Calculated properties

Crystal, Space group, Case, Functional, Remark, Result
SiCl2I2* → SiCl2I* + I* on the Si-terminated Mo5Si3(110) surface, -, -, rev-vdW-DF2, DFT didn't follow the whole path, "Si–I distance in the transition state, breaking bond 2.89 Å; magnitude of the TS imaginary frequency with the slab atoms held fixed 43 1/cm; Bader charge on the adsorbate in the transition state (net) -0.29 e; zero-point vibrational energy correction to the forward reaction barrier -0.01 eV"
O2* → 2 O* step over Rh(211) with ethylcyclopentadienyl (EtCp) preadsorbed at 1.7 ligands/nm², -, A = 1.78 nm², optB88-vdW//rev-vdW-DF2, the same calculation in rev-vdW-DF2 missed its lab check on clean surfaces' barriers; it may split as it lands, "forward barrier Ea,fwd, referenced to the adsorbed reactant 0.13 eV"
amorphous Si3N4 at surface coverages of 4.3 nm⁻² for NH2 and 4.3 nm⁻² for NH, -, "band of the antisymmetric deformation of CH3 bonded to Si (6 modes per cell) at the reacting site after the step N-H* + SiMe3(NMe2) → N-SiMe3* + HNMe2, simulation cell of 1.2 nm²", PBEsol, "not checked against measurements; one small patch, and a learned potential made the glass; the product may have lower forms", out-of-plane IR intensity per cell 6.0 km/mol
AlCpI2 adsorbed on Al-terminated NiAl(100), -, -, r2SCAN+rVV10//rev-vdW-DF2, "the same calculation in rev-vdW-DF2 missed its lab check on binding energies; an adsorbate's ring lies on the surface, and has nearly left its metal", "harmonic-oscillator adsorption free energy at 10 Pa, 200 °C -2.01 eV; harmonic-oscillator adsorption free energy at 10 Pa, 300 °C -1.69 eV; harmonic-oscillator adsorption free energy at 10 Pa, 400 °C -1.37 eV"
"a single Fe adatom on Si(111), with one H on each top Si atom", -, including any reaction with the surface, HSE06+D3(BJ)//r2SCAN+rVV10, "the same calculation in r2SCAN+rVV10 missed its lab check; an atom lies within the surface; it reacts with the surface, and a lower structure may well be missing", "adatom adsorption energy vs. free atom, sign chosen so that positive means bound 2.09 eV"
(101) surface of α-cristobalite SiO2 with 4.9 Q³ silanols per nm², -, "reaction O-GaEt2* + O → O-GaEt(CH2CH2)* + OH (hydrogen abstraction by a radical; following O-H* + GaEt3 → O-GaEt2* + C2H6; the grafted Ga is bonded to one O and one OH of the surface), simulation cell of area 1.63 nm²", r2SCAN+rVV10, -, ZPE correction to the reaction energy from separated reactants to separated products -0.16 eV
Ni, Fm-3m, "in tension along [211], other stresses relaxed", PBEsol, past the first instability in PBEsol, relative change in volume ΔV/V0 under 10% tensile strain 4.6 %; relative change in volume ΔV/V0 under 12.5% tensile strain 5.7 %; relative change in volume ΔV/V0 under 15% tensile strain 6.8 %; relative change in volume ΔV/V0 under 17.5% tensile strain 7.7 %; relative change in volume ΔV/V0 under 20% tensile strain 8.5 %; relative change in volume ΔV/V0 under 22.5% tensile strain 9.2 %
excess Ta atom in non-crystalline Ru80P20, -, "inserted into the largest voids, then relaxed, average over sites", r2SCAN, this method missed its lab check; a learned potential made the glass; other atoms move most in some hops; single hops understate the barrier to diffusion, energy barrier of the most facile single hop 1.35 eV
the reaction CH3O* → HCHO* + H* on Al-terminated D023-ZrAl3(110), -, -, rev-vdW-DF2, not checked against measurements, reaction energy at infinite separation of the adsorbed species 0.87 eV
monolayer MoS2 with an areal density of 8.6 nm⁻² of F substituted on the S sublattice, -, "recoil ejection of MoF from the surface, MoF with its bridging ligands kicked collectively along the outward normal, 3 Mo–S + 2 Mo–F + 2 F–Mo bonds to the surface, Mo depth 1.90 Å below the top atom, cell area 1.40 nm², 0 K", r2SCAN, on a coarse k-mesh that may miss the band edges, theoretical slab Eg before the momentum kick 0.37 eV
perovskite (PbTiO3)_8 containing 6 substitutional Zr at Ti positions, -, "single special quasirandom structure, fully relaxed (zero stress), SG Cc", r2SCAN+rVV10, not checked against measurements, effective number of neighbours coordinating zirconium 5.8; Δr_max(Zr) from the ideal site 0.21 Å; average Ti bond length 1.922 Å; shortest nearest-neighbour bond length at Ti sites 1.808 Å; effective number of neighbours coordinating titanium 4.7; Δr_max(Ti) from the ideal site 0.31 Å
"amorphous mixed oxide of indium, gallium and zinc in the atomic proportions 3:1:1", -, "O atom (bonded to 2 In, 1 Ga and 1 Zn at 1.90 to 2.33 Å), undefected host, quenched structure no. 8", r2SCAN with semicore states, such values missed their lab check; a learned potential made the glass, ¹⁷O quadrupole coupling C_Q (eQV_zz/h) 2.92 MHz
wurtzite GaN, P63mc, "Pd on Ga's site, neutral, 3 unpaired electrons, 1e20 defects/cm³", HSE06 (partly with r2SCAN force constants) + T-matrix and Boltzmann transport, the same calculation in r2SCAN missed its lab check; leaves out scattering by the defect's spin or reorientation, mean defect scattering rate of 1 THz phonons 0.046 ns⁻¹; mean defect scattering rate of 1.5 THz phonons 0.31 ns⁻¹; mean defect scattering rate of 2 THz phonons 1.5 ns⁻¹; mean defect scattering rate of 3 THz phonons 67 ns⁻¹; mean defect scattering rate of 4 THz phonons 70 ns⁻¹; mean defect scattering rate of 6 THz phonons 45 ns⁻¹
amorphous In-Ga-Zn oxide (In:Ga:Zn = 1:3:6), -, "O atom (bonded to 2 Ga and 1 Zn; 3.23 Å from the defect) at an O vacancy (charge 0; the missing O was bonded to 1 Ga and 3 Zn; nearest metals Zn at 1.5 Å, Ga at 2.2 Å, Zn at 2.4 Å, Zn at 2.6 Å and Ga at 3.1 Å)", r2SCAN, not checked against measurements; a learned potential made the glass; it may ionize in a larger cell; with the core hole its sign may differ, initial-state oxygen 1s core-electron binding energy minus its mean value in the film without defects -0.02 eV; defect-induced initial-state shift in the O 1s binding energy of the same atom 0.12 eV
an adatom of Sn on free-standing monolayer InSe, -, -, rev-vdW-DF2, such values missed their lab check, E(+/2+) - E_VBM 0.27 eV; E_CBM - E(+/2+) 1.19 eV; vacuum-aligned ε(+2/+1) -5.89 eV; E(0/+) - E_VBM 0.88 eV; E_CBM - E(0/+) 0.59 eV; vacuum-aligned ε(+1/0) -5.28 eV
bixbyite scandium sesquioxide, -, "Zr substituting for Sc paired with Zr substituting for Sc, most stable configuration of each charge state", r2SCAN, the supercell may bias an open shell's anisotropy; not checked against measurements, "lowest principal value of the defect elastic dipole, q = -1, Fermi energy at the valence-band maximum (expansion positive) 7.2 eV; elastic dipole P_mid (intermediate eigenvalue, positive for outward expansion of the crystal), charge -1, EF = VBM 10.1 eV; maximum eigenvalue of the elastic dipole tensor Pij for q = -1 and EF = E_VBM (positive = expansive) 12.3 eV"
C on N's site near the interface of Al2O3 on GaN(0001), -, "1.5 Å into the GaN from interface 1, the Ga face, (0001), of GaN against Al2O3", r2SCAN, one site in one model; shallow levels aren't counted; includes a wider rearrangement of the stack; its depth differs with its charge, energetically favoured charge state with EF at the top of the GaN valence band 3 e; stable charge state for the Fermi level at the GaN conduction band minimum -1 e
acid hydrolysis of the Si–H bond in Si(OH)3-H by aqueous H3O⁺, -, "extra explicit waters: 3, etchant: 1 M, mechanism: associative", PBE0-D3(BJ)/SMD//B3LYP-D4, "this method missed its lab check; probably too high, as the hydronium must stay beside the bond", "ΔG‡(25 °C, largest rise from reactants or any earlier minimum) 113.9 kJ/mol; log10 k (Eyring, per bond, k in s⁻¹, 25 °C, 1 M etchant) -7.2"
a free-standing (001) film of 6 cation layers cut from antipolar orthorhombic (Pbca) ZrO2, -, "indexed on a 10.1 × 5.3 × 5.1 Å cell, with 2 × (O replaced by NH) on each face per 53 Å² cell", LDA on r2SCAN+rVV10 geometries, not checked against measurements, "surface energy per unit area (mean of both faces, relative to the crystal and free NH3 and H2O at 0 K) 2.52 J/m²; total energy referenced to the monoclinic (P21/c) bulk crystal and isolated NH3 and H2O at T = 0 K 722.0 meV per cation; polymorph energy of the bulk from which the slab was cut, measured from the monoclinic (P21/c) bulk 26.4 meV per cation"
Si3N4 on the polar faces of Al0.25Ga0.75N, -, Al atom (bonded to 3 N at 1.80 to 2.06 Å and 1 Si at 2.55 Å; 2.7 Å from the defect's centre; 0.6 Å into the Al0.25Ga0.75N from the interface at the N face (000-1) of Al0.25Ga0.75N) at an N vacancy (charge -1; 3.3 Å into the Al0.25Ga0.75N from the interface at the N face (000-1) of Al0.25Ga0.75N) in a stack, PBEsol ΔSCF on HSE06 geometries, atoms' shifts narrowly missed their lab check; one small model of the interface; the frozen core made Al's shifts 12% off in test molecules, defect-induced shift in the Al 2p binding energy of the same atom -0.90 eV; Al 2p initial-state shift referenced to the same atom without the defect -0.69 eV; final-state term of ΔEB(Al 2p) relative to the same atom in the defect-free model -0.21 eV
triniobium aluminide, Pm-3n, "freestanding 1.01 nm thick membrane with (110) surface orientation, made, [1-10] transport at 300 K, 11 atomic layers, two Nb-terminated surfaces with an as-cut outer Nb–Al interlayer distance of 0.92 Å", PBEsol on rescaled r2SCAN geometries, not checked against measurements; functionals differ widely on its moments, G_ball/W (ΔEF = -0.2 eV) 9.53 G₀/nm; G_ball/W (ΔEF = -0.1 eV) 9.17 G₀/nm; G_ball/W (ΔEF = +0.1 eV) 6.80 G₀/nm; G_ball/W (ΔEF = +0.2 eV) 4.24 G₀/nm
gallium sesquioxide, C2/m, "(100) cleavage with H occupying interstitial sites on the fracture plane, monoclinic β-gallia structure, b < c < a, β 104°, 5.64 H nm⁻² (1 H per primitive cell of the surface), neutral, cleavage plane in a 1.83 Å gap between layers, both cleaved faces ending in O, H on the surfaces after cleaving and relaxing", r2SCAN, -, q_Bader(H) 0.60 e; nearest H–O separation 0.976 Å; H height above the topmost host atom 0.95 Å
clean (0001) surface of ruthenium, -, "band of the antisymmetric Mo-F stretch of F bonded to Mo and Ru (the higher in wavenumber of 2 such; one mode per cell) at the reacting site after the step MoF6 → MoF5* + F*, simulation cell of 1.0 nm²", PBEsol, not checked against measurements; the product may have lower forms, out-of-plane IR intensity per cell 0.0 km/mol
reaction 2 Ni(CH2CHCH2)Cp(g) + 2 SiHCl3(g) → Ni2Si(s) + 2 CpH(g) + SiCl2(g) + 3 C2H2(g) + 4 HCl(g), -, -, CCSD(T) with measured sublimation enthalpies and rev-vdW-DF2's formation energy of the solid, -, ΔH(298 K) of reaction 8.65 eV
"indium gallium oxide (amorphous, 1 In per 1 Ga)", -, "O atom (bonded to 1 In and 3 Ga; 2.63 Å from the defect) at an O vacancy holding one H (charge +1; as H on metal; the missing O was bonded to 2 In and 2 Ga; nearest metals Ga at 2.1 Å, In at 2.2 Å, Ga at 2.4 Å, In at 2.9 Å and In at 3.4 Å)", HSE06 on r2SCAN geometries, such values missed their lab check; a learned potential made the glass; the structure isn't a minimum in HSE06, ¹⁷O quadrupole coupling C_Q (eQV_zz/h) 2.43 MHz
diamond (carbon), -, "W at a substitutional site, charge +1, spin 1/2, about D2d symmetry, nucleus: C with 4 C at 1.53 to 1.55 Å, 4.38 Å from the atom with the most spin, mean of 8 alike", PBEsol on HSE06 geometries, -, "carbon-13 contact hyperfine coupling 1.68 MHz; dipolar part of the ¹³C hyperfine interaction, (A∥ − A_iso)/2 0.24 MHz; N↑ − N↓ in the atom's Voronoi cell 0.001 electrons"
amorphous In2O3, -, "O atom (bonded to 4 In; 3.38 Å from the defect) at an O vacancy with one H 2.5 Å away (charge -1; as H on metal; the missing O was bonded to 3 In; the metals nearest to the vacant site are In at 1.7 Å, In at 2.0 Å, In at 2.5 Å, In at 3.3 Å and In at 4.0 Å)", r2SCAN, "such values missed their lab check; a learned potential made the glass; it may ionize in a larger cell; metals trap two of the electrons, and in HSE06 such forms are almost never as stable as charge +1", ¹⁷O quadrupole coupling C_Q (eQV_zz/h) 2.46 MHz; electric field gradient asymmetry parameter 0.19
ordered Sc0.125Al0.875N, Cm, "Ag interstitial, ordered alloy", DD-RSH-CAM, a lower state may be missing; less sure for a partly filled d or f shell; a charge may not be stable; the carriers may be the host's own; this method missed its lab check, E(2+/3+) - E_VBM 0.33 eV; E_CBM - E(2+/3+) 5.68 eV; E(+/2+) - E_VBM 0.42 eV; E_CBM - E(+/2+) 5.58 eV
"gallium zinc oxide (amorphous, 1 Ga per 5 Zn)", -, "Ga atom (bonded to 4 O; 3.79 Å from the defect) at an O vacancy holding one H (charge +1; as H on metal; the missing O was bonded to 1 Ga and 3 Zn; nearest metals Ga at 1.7 Å, Zn at 2.0 Å, Zn at 2.3 Å, Zn at 2.4 Å and Zn at 3.4 Å)", LAK on r2SCAN geometries, such values missed their lab check; a learned potential made the glass, ⁷¹Ga quadrupolar coupling constant C_Q 15.5 MHz
4H-SiC, P63mc, "B on Si's site next to interstitial O, 4H polytype, charge 0, C1 but nearly Cs symmetry, local vibrational mode: the 3rd highest of 3", PBEsol at r2SCAN's lattice, may lie within the host's longitudinal optical band, harmonic wavenumber ν̃ 986 1/cm
gas-phase oxidative addition Ru(CH3)Cp(CO) + CH3CH2I → Ru(C2H5)(CH3)CpI(CO), -, -, transition-state theory with Eckart tunneling on PW6B95-D3(BJ)//ωB97X-D3(BJ), the same calculation in ωB97M-V missed its lab check on rates; may be far slower at low pressure; backside and radical paths weren't searched, log₁₀[k∞(100 °C)/(cm³ molec⁻¹ s⁻¹)] -21.0; log₁₀[k∞(200 °C)/(cm³ molec⁻¹ s⁻¹)] -20.0; log₁₀[k∞(300 °C)/(cm³ molec⁻¹ s⁻¹)] -19.2; log₁₀[k∞(400 °C)/(cm³ molec⁻¹ s⁻¹)] -18.7
"RhF6(ads) on (Al,Rh)-terminated RhAl(110) (Rh precoverage = 15.8 atoms/nm²)", -, A = 1.01 nm², r2SCAN+rVV10//rev-vdW-DF2, the same calculation in rev-vdW-DF2 missed its lab check on clean surfaces; the surface itself rearranges; may include the slab's own magnetism; the program warned about an electronic state; an adsorbed state may be short-lived; it may split as it lands; the clean surface was searched harder than the layer, coverage-induced change in adsorption energy from the clean surface (positive if weaker) 0.88 eV